We ran r2SCAN on the (210) surface of Mo2ZnSi2 (space group P4/mbm) and found that its surface energy per unit area is 1.97 J/m².
We ran r²SCAN+rVV10 on a (112̄0)-oriented Ga1 Sc1 Te3 surface (space group R3m, No. 160) and found that its surface energy per unit area is 0.60 J/m².
We ran r2SCAN on a (21̄1̄2)-oriented C1 N1 Zr6 surface (space group P3̄1c, No. 163) and found that its surface energy per unit area is 1.85 J/m².
When a (112̄1)-oriented Cu1 O4 Sc1 Zn2 surface (space group P3̄m1, No. 164) is calculated with r2SCAN, the surface energy per unit area is 1.29 J/m².
We ran r2SCAN on the (11-1) surface of Ba4WO7 (space group P21) and found that its surface energy per unit area is 0.59 J/m².
When a (101̄1)-oriented B2 Ir9 La4 surface (space group P3̄m1, No. 164) is calculated with r²SCAN+rVV10, the surface energy per unit area is 2.17 J/m².
When a (011)-oriented In12 Mg2 P1 Sn10 Te23 surface (space group Imm2, No. 44) is calculated with r²SCAN+rVV10, the surface energy per unit area is 0.41 J/m².
When a (101)-oriented C1 F1 Gd1 N2 surface (space group Pnma, No. 62) is calculated with r2SCAN, the surface energy per unit area is 0.62 J/m².